According to DFT-PBEsol, YScIn2N4 (space group Cm) has a conduction-band effective mass of 0.16 m_0. According to SevenNet-0 (machine-learned potential), B substituting for Si (site 1 of 2) in HfZrSi2O8 (space group I-4m2) (1 in 6) has a substitution energy of 3.47 eV.